DFT results

## ordered ScMg$_{0.25}$Zn$_{0.75}$ [No. 166]
r2SCAN results
bulk modulus: 73 GPa

## C15H15Cl5Cu5N3S3 [Cm]
r2SCAN+rVV10 results
bulk modulus: 25 GPa

## TmCrTeO$_6$ [No. 163]
r2SCAN+U results
bulk modulus: 171 GPa

## BaAu4In6 [P-6m2]
r2SCAN results
bulk modulus: 69 GPa

## K2Mn3(HPO3)4 [R-3m]
r2SCAN+U results
bulk modulus: 72 GPa

## Zn$_4$Ga$_4$Al$_3$ [No. 2]
r2SCAN results
bulk modulus: 72 GPa

## double hexagonal close-packed Ce
r2SCAN results
bulk modulus: 37 GPa
measured: Ce (γ, Fm-3m): bulk modulus 21.5 GPa (298 K)

## Ba$_2$ScP$_2$ [No. 72]
r2SCAN+rVV10 results
bulk modulus: 46 GPa

## PtZnAl4 [I41/amd]
r2SCAN results
bulk modulus: 108 GPa

## Ta$_2$Ru$_5$AlB$_2$ [No. 127]
r2SCAN results
bulk modulus: 286 GPa

## YScMg6 [P4/mmm]
r2SCAN results
bulk modulus: 43 GPa

## Y$_2$MgNi$_3$Ge$_4$ [No. 115]
r2SCAN results
bulk modulus: 112 GPa

## Pr$_8$CoGa$_3$ [No. 186]
r2SCAN results
bulk modulus: 44 GPa

## AcBiSnO6 [P-31c]
r2SCAN results
bulk modulus: 122 GPa

## Ti$_5$ZnSb$_3$ [No. 193]
r2SCAN results
bulk modulus: 125 GPa

## MnGeTeO$_6$ [No. 149]
r2SCAN+U results
bulk modulus: 140 GPa